Task: estimate the r2SCAN result for the amorphous Ga0.5Mg0.5O0.91N0.23/4H-SiC interface (remark: a learned potential made the glass).
Answer: density ρ of the insulating film 4.119 g/cc and electronic dielectric constant of the gate insulator 3.575

Task: estimate the r2SCAN result for the amorphous Y0.6In0.4O1.5/4H-SiC interface (remark: a learned potential made the glass).
Answer: density ρ of the insulating film 5.618 g/cc and electronic dielectric constant of the gate insulator 3.929

Task: estimate the r2SCAN result for the amorphous BLaO3/4H-SiC interface (remark: a learned potential made the glass).
Answer: density ρ of the insulating film 4.724 g/cc and electronic dielectric constant of the gate insulator 3.303

Task: estimate the r2SCAN result for amorphous Si0.5Y0.5O1.5N0.17 on GaN (remark: a learned potential made the glass).
Answer: density ρ of the insulating film 3.872 g/cc and electronic dielectric constant of the gate insulator 3.177

Q: What does r2SCAN give for the amorphous MgO/SiGe interface (remark: a learned potential made the glass; this method failed its lab check)?
A: The density ρ of the insulating film is 2.906 g/cc and the electronic dielectric constant of the gate insulator is 2.899.

Task: estimate the r2SCAN result for amorphous Zn0.8B0.2O1.1 on Si (remark: a learned potential made the glass; this method failed its lab check).
Answer: density ρ of the insulating film 4.584 g/cc and electronic dielectric constant of the gate insulator 3.411

Q: What does r2SCAN give for amorphous LaTaO4 on 4H-SiC (remark: a learned potential made the glass)?
A: The density ρ of the insulating film is 6.990 g/cc and the electronic dielectric constant of the gate insulator is 4.053.

Q: What does r2SCAN give for the amorphous La0.9Si0.1O1.55/Si interface (remark: a learned potential made the glass; this method failed its lab check)?
A: The density ρ of the insulating film is 5.859 g/cc and the electronic dielectric constant of the gate insulator is 4.003.